First-principles data

Task: estimate the PBEsol ΔSCF on r2SCAN+rVV10 geometries result for a surface Mo atom (bonded to H and 10 Mo, and to 2 C of the adsorbate; 0.1 Å above the adsorbate-free surface's top heavy atom; one of 2 alike) beside the adsorbed product of the step ZnEt* → Zn* + Et* (earlier: ZnEt2 dissociates at its bond to Et) on bare Mo(110) surface (adsorbed at a surface density of 0.89 × 10¹⁴ per cm²) (remark: its lab check passed, but had no case like this; the product may have lower forms).
Answer: BE(Mo 3d5/2) relative to the Fermi edge with single-line experimental calibration 227.86 eV and XPS chemical shift of Mo 3d5/2 from the substrate component -0.03 eV